Computed values

Formula  Case  Method  Remark  Result
amorphous SiO2 with 4.1 OH per nm²  reaction [C7H17NO2Si]H* + MoCl5 → [C7H17NO2Si]MoCl4* + HCl at a full inhibitor layer of (3-aminopropyl)triethoxysilane (bound by APTES + H* → SiC7H18NO2* + C2H6O; 1.4 per nm²), less one molecule per cell,, 1.45 nm² cell  optB88-vdW//r2SCAN+rVV10  not checked against measurements; an unconfirmed saddle; one patch of a glass that a learned potential made; the slab has a lower form  apparent activation energy relative to the separated reactants -0.03 eV; energy barrier with respect to the adsorbed state 1.49 eV
bare Ru(0001)  reaction HfCpCl3 → C5H4Cl3Hf* + H* (by C-H scission; HfCpCl3 = trichloro(cyclopentadienyl)hafnium) at a full inhibitor layer of aniline (bound by aniline → C6H6N* + ½ H2; 1.9 per nm²), 1.57 nm² cell  rev-vdW-DF2//r2SCAN+rVV10  not checked against measurements  apparent activation energy relative to the separated reactants -1.02 eV; energy barrier with respect to the adsorbed state 1.13 eV; change in transition-state energy due to the inhibitor (inhibited − uninhibited, most favorable site on each) 0.95 eV; ΔE$_{rxn}$ (separated reactants → adsorbed products) -1.51 eV
W (110), bare  reaction HfCp2Me2 → Hf(C5H5)2Me* + Me* (HfCp2Me2 = bis(cyclopentadienyl)dimethylhafnium), 1.13 nm² cell  rev-vdW-DF2//r2SCAN+rVV10  r2SCAN+rVV10 missed its lab check on barriers  apparent activation energy relative to the separated reactants -1.88 eV
amorphous Si3N4 with 4.3 NH2 and 4.3 NH per nm²  reaction N-H* + MoO2Br2 → N-MoO2Br* + HBr at a full inhibitor layer of acetylacetone (enol) (bound by Hacac + NH2* → C5H7O2* + NH3; 3.4 per nm²), 1.16 nm² cell  r2SCAN+rVV10  not checked against measurements; a higher saddle may lie on the way; an unconfirmed saddle; its edge-sharing tetrahedra may be unusually reactive; one patch of a glass that a learned potential made; the slab has a lower form  apparent activation energy relative to the separated reactants 1.43 eV; energy barrier with respect to the adsorbed state 2.43 eV; change in transition-state energy due to the inhibitor (inhibited − uninhibited, most favorable site on each) 2.24 eV